Calculated properties

Compound  Symmetry  System  Method  Density of states within about 0.4 eV of the Fermi level [states/eV per atom]
Ge2 Nb1  P6₄22  -  AM05  0.354
N1 Si1 Ti2  R3̄m  -  PBEsol  0.699
As2 Bi3 Sb1 Y6  P1̄  point defect V_Y⁰ (next to 3 As and 3 Bi), cell size N_atoms = 36  HSE06  0.212
NiAs-type TiSe  P6₃/mmc  -  r²SCAN+rVV10  0.639